Lu2TiO5 (Cmcm); r2SCAN; E(VB) − E(VB−1) 0.29 eV